First-principles data

Au3Cu2 (space group R-3m) | DFT (r2SCAN) | density 15.43 g/cm³ | mean distance to the nearest neighbour 2.630 Å | lattice constant a 2.824 Å | lattice constant c 33.55 Å | mean distance from the Au site to its 12 nearest neighbours 2.862 Å
Y₂FeAl₄Ge₂ (space group I4/mmm) | OFR2 | density of states within about 0.2 eV of the Fermi level 0.415 states/eV per atom
CdHg₂Zn₂S₅ (space group R3m), 2 GPa | hybrid DFT (HSE06) | mean electron effective mass 0.14 m_e
Ga₆InN₂As₅ (space group Cm) | DFT (r2SCAN) | volume 19.6 Å³/atom
Ni₂AuZn (space group I4/mmm), (001) in-plane biaxial strain of -2.25%, no out-of-plane cell relaxation | TPSS | mean Fermi velocity 3.186 10⁵ m/s
C₃NH₅I, free-standing 2D crystal, lattice parameters set to C₃NH₅Br values | HSEsol | lowest optical phonon at the zone centre (negative if imaginary) 15.90 cm⁻¹
RuCo₂CuAl₄ (space group I4/mmm), (001) biaxial strain, ε = +0.75% | DFT (r2SCAN) | density of states within about 0.2 eV of the Fermi level 0.355 states/eV per atom | energy relative to the unstrained cell 1.093 meV/atom | mean in-plane stress, positive in tension 1.670 GPa
Sc2Cu2Al (space group P4/mbm) | DFT (r2SCAN) | formation energy -0.39 eV/atom